Computed values

Q³ α-cristobalite SiO2(101) surface (4.9 SiOH nm⁻²), band of the Hf-O stretch of OH bonded to Hf (mixed with the motion of the slab's own bonds; the higher in wavenumber of 2 such; one mode per cell) at the reacting site after the step Hf-O-H* + SiH(NMe2)3 → Hf-O-SiH(NMe2)2* + HNMe2 (earlier: HfCl4 binds at O-H and loses Cl as HCl, then H2O replaces the grafted group's Cl with OH, releasing HCl (three times)), A_cell = 1.6 nm² by PBEsol (remark: not checked against measurements; the product may have lower forms; less sure, as it couples to atoms that were held; rough, from few k-points) → integrated IR absorption intensity per cell, summed over both in-plane polarisations 12 km/mol
bare AlN(10-10), ordered monolayer of the carboxylic acid C12H25NO2 (R-COOH → RCOO* + H*, R = 11-aminoundecyl, H* on a surface anion), 3.24 molecules per nm², 1 per cell by optB88-vdW on rev-vdW-DF2 geometries (remark: not checked against measurements) → average reaction energy per adsorbate (uncoated surface and gas as reference, negative = favourable) -5.94 eV